Computed values

CH3Br surface species on an Al3Ti(110) slab with aluminum termination
functional: detailed balance with unit sticking on optB88-vdW//rev-vdW-DF2
remark: the same calculation in rev-vdW-DF2 missed its lab check on binding energies
log10 of the desorption rate constant in s⁻¹ (200 °C): 10.9
log10 of the desorption rate constant in s⁻¹ (300 °C): 11.4
log10 of the desorption rate constant in s⁻¹ (400 °C): 11.8

AlH3(ads) on Al-terminated CuAl2(001), θ phase
functional: detailed balance with unit sticking on optB88-vdW//rev-vdW-DF2
remark: the same calculation in rev-vdW-DF2 missed its lab check on binding energies
log10 of the desorption rate constant in s⁻¹ (200 °C): -2.7
log10 of the desorption rate constant in s⁻¹ (300 °C): 0.7
log10 of the desorption rate constant in s⁻¹ (400 °C): 3.1

surface-bound AlH2(MeNC(Me)NMe) on Ir(111), Me-amd: N,N'-dimethylacetamidinate
functional: detailed balance with unit sticking on r2SCAN+rVV10//rev-vdW-DF2
remark: the same calculation in rev-vdW-DF2 missed its lab check on binding energies; a bond is so stretched that an adsorbate may be little more than its pieces
log10 of the desorption rate constant in s⁻¹ (200 °C): -32.6
log10 of the desorption rate constant in s⁻¹ (300 °C): -23.9
log10 of the desorption rate constant in s⁻¹ (400 °C): -17.8

Ni(Me-amd)2 adsorbed on Si-terminated NiSi2(111), Me-amd: N,N'-dimethylacetamidinate
functional: detailed balance with unit sticking on rev-vdW-DF2
remark: this method missed its lab check on binding energies
log10 of the desorption rate constant in s⁻¹ (200 °C): -19.9
log10 of the desorption rate constant in s⁻¹ (300 °C): -12.8
log10 of the desorption rate constant in s⁻¹ (400 °C): -7.8

SiF4 on the mixed nickel/silicon-terminated NiSi (111) surface
functional: detailed balance with unit sticking on rev-vdW-DF2
remark: this method missed its lab check on binding energies
log10 of the desorption rate constant in s⁻¹ (200 °C): 13.0
log10 of the desorption rate constant in s⁻¹ (300 °C): 13.2
log10 of the desorption rate constant in s⁻¹ (400 °C): 13.3

TiF4 on the mixed nitrogen/titanium-terminated TiN (100) surface
functional: detailed balance with unit sticking on RPBE//rev-vdW-DF2
remark: the same calculation in rev-vdW-DF2 missed its lab check on binding energies
log10 of the desorption rate constant in s⁻¹ (200 °C): 1.1
log10 of the desorption rate constant in s⁻¹ (300 °C): 4.0
log10 of the desorption rate constant in s⁻¹ (400 °C): 6.0

C2H6 adsorbate on Cu(111)
functional: detailed balance with unit sticking on r2SCAN+rVV10//rev-vdW-DF2
remark: the same calculation in rev-vdW-DF2 missed its lab check on binding energies
log10 of the desorption rate constant in s⁻¹ (200 °C): 11.0
log10 of the desorption rate constant in s⁻¹ (300 °C): 11.3
log10 of the desorption rate constant in s⁻¹ (400 °C): 11.6

C(CH2CH3)CH2CH2CH2CH ring adsorbed on Al/Co-terminated CoAl(110)
functional: detailed balance with unit sticking on optB88-vdW//rev-vdW-DF2
remark: the same calculation in rev-vdW-DF2 missed its lab check on binding energies
log10 of the desorption rate constant in s⁻¹ (200 °C): 7.5
log10 of the desorption rate constant in s⁻¹ (300 °C): 9.4
log10 of the desorption rate constant in s⁻¹ (400 °C): 10.6